Simulation summary

Task: estimate the r2SCAN+rVV10//rev-vdW-DF2 result for the O-transfer step from adsorbed CCCHCHCO to the Rh(100) surface, CCCHCHCO* → CCHCHCC* + O* (remark: not checked against measurements).
Answer: reaction energy with each species adsorbed separately 0.54 eV